First-principles data

r²SCAN run on NaCoNiAs2 [I-4m2] finished: enthalpy of formation = -0.35 eV atom⁻¹
r²SCAN+rVV10 run on calcium iodide (CaI2) [Fd-3m] finished: enthalpy of formation = -1.84 eV atom⁻¹ [experiment: CaI2 (P-3m1): formation enthalpy -535.9 kJ/mol, or -1.851 eV/atom (298 K)]
r²SCAN run on Zn3VSiN5 [P1] finished: enthalpy of formation = -0.71 eV atom⁻¹
r²SCAN run on MnGeTe3 [Cc] finished: enthalpy of formation = -0.21 eV atom⁻¹
r²SCAN run on SnBi2 [R-3m] finished: enthalpy of formation = 0.04 eV atom⁻¹
r²SCAN run on CrReB [P4/mbm] finished: enthalpy of formation = -0.29 eV atom⁻¹
PBE0 run on BaSnWO6 [P312] finished: enthalpy of formation = -2.26 eV atom⁻¹
r²SCAN run on ScCo2Sn [Fm-3m] finished: enthalpy of formation = -0.36 eV atom⁻¹